First-principles data

K₂HgBr₂Cl₂ [C2/m, No. 12] | r2SCAN+D3(BJ)-ATM | mean electron effective mass 0.43 electron masses
CsLiSnS2 [C2/m] | GGA-PBEsol | mean electron effective mass 0.47 electron masses
In₂Ga₃P₄Sb [Cm, No. 8] | HSEsol | mean electron effective mass 0.10 electron masses
Cs-Mg-Bi compound CsMg₄Bi₃ [P4/mmm, No. 123] | rSCAN | mean electron effective mass 0.35 electron masses
SrLiBi [P63/mmc] | GGA-PBEsol | mean electron effective mass 0.33 electron masses
radium aluminum hydride (RaAl₂H₆) [R3m, No. 160] | N12 | mean electron effective mass 0.62 electron masses
potassium thallium iodide (KTlI₂) [R3m, No. 160] | GGA-PBEsol | mean electron effective mass 0.34 electron masses
KHSe [I4mm, No. 107] | vdW-DF2 | mean electron effective mass 0.36 electron masses
Sn2Ge2S2TeSe [Pm] | vdW-DF3-opt1 | mean electron effective mass 0.27 electron masses
Ba2YAlO5 [Imma] | GGA-PBEsol | mean electron effective mass 0.55 electron masses
Ga₄GeP₂Se [I4̄2m, No. 121] | r²SCAN | mean electron effective mass 0.33 electron masses
B₅P₄Sb [Imm2, No. 44] | LDA (remark: doubtful) | mean electron effective mass 0.29 electron masses
HgPAs [R3m] | TASK | mean electron effective mass 0.23 electron masses
K4Pd2S5O [Cm] | GGA-PBEsol (remark: doubtful) | mean electron effective mass 3.92 electron masses
Ti-Ir-Zn-Al compound TiIrZnAl [F4̄3m, No. 216] | r²SCAN | mean electron effective mass 1.28 electron masses
rubidium potassium sulfide (RbKS) [P4₂/mmc, No. 131] | MS-B86bl | mean electron effective mass 0.39 electron masses
AuTlI₂Br₂ [C2/c, No. 15] | r2SCAN+rVV10 | mean electron effective mass 0.53 electron masses
Au2TiF6 [P-31m] | MS2 | mean electron effective mass 0.80 electron masses
BeZn3SeTe2S [Pmm2] | optB88-vdW | mean electron effective mass 0.14 electron masses
strontium silver copper sulfide (Sr₂AgCuS₄) [C2/m, No. 12] | TASK | mean electron effective mass 0.35 electron masses
CaInICl₂ [Cmc2₁, No. 36] | vdW-DF-cx (remark: doubtful) | mean electron effective mass 2.96 electron masses
KHBr₂ [I4/mcm, No. 140] | GGA-PBEsol | mean electron effective mass 0.34 electron masses
MgSb2 [I4122] | optB86b-vdW (remark: doubtful) | mean electron effective mass 0.17 electron masses
ZnTlAlS₃Te [P1, No. 1] | r²SCAN | mean electron effective mass 0.24 electron masses
magnesium lead zinc selenide (Mg₂PbZnSe₄) [I4̄2m, No. 121] | GLLB-SC | mean electron effective mass 0.60 electron masses
scandium gallium aluminum nitride (ScGaAl₂N₄) [P4̄2m, No. 111] | GGA-PBEsol | mean electron effective mass 0.31 electron masses
cesium iridium telluride (CsIrTe₂) [P6₃/mmc, No. 194] | r²SCAN | mean electron effective mass 0.26 electron masses
HgMg₃Te₃Se [Pm, No. 6] | LDA | mean electron effective mass 0.10 electron masses
Cs₄STe [R3̄m, No. 166] | r²SCAN | mean electron effective mass 0.34 electron masses
sodium yttrium indium oxide (Na₂YInO₄) [P2/m, No. 10] | r2SCAN+D3(BJ) | mean electron effective mass 0.35 electron masses
InGaAs₂O₈ [Immm, No. 71] | GGA-PBEsol | mean electron effective mass 0.18 electron masses
Sb₂S₂Te [C2/m, No. 12] | HSE06+D3(BJ) | mean electron effective mass 0.17 electron masses